Simulation summary

Within r2SCAN+U, NiSb2O6 [P321] is found to have a sizes of spin moments (with spin-orbit coupling, Ni) of 1.69 μB and a net spin moment (with spin-orbit coupling) of 0.67 μB per formula unit. Within r2SCAN+rVV10, Tl3YbS3 [P2_1/m, no. 11] is found to have a sizes of spin moments (with spin-orbit coupling, Yb) of 0.65 μB. Within DFT-r2SCAN, RbPuO3Cl [P2_1/m, no. 11] is found to have a sizes of spin moments (with spin-orbit coupling, Pu) of 1.48 μB. Within DFT-r2SCAN, U3Au3Sn4 [I-43d] is found to have a sizes of spin moments (with spin-orbit coupling, U) of 2.31 μB. CNTSe [P1, no. 1] was studied in DFT-r2SCAN, where its sizes of spin moments (with spin-orbit coupling, Ni) equals 1.21 μB. Within r2SCAN+U+rVV10, Rb3TlMn2Br8 [P-3m1, no. 164] is found to have a sizes of spin moments (with spin-orbit coupling, Mn) of 4.36 μB. Within DFT-r2SCAN, Zr5MnBi3 [P-62m, no. 189] is found to have a sizes of spin moments (with spin-orbit coupling, Mn) of 3.33 μB. Within DFT-r2SCAN, Rb2NaPuOF5 [I4mm] is found to have a sizes of spin moments (with spin-orbit coupling, Pu) of 3.13 μB and a net spin moment (with spin-orbit coupling) of 3.86 μB per formula unit.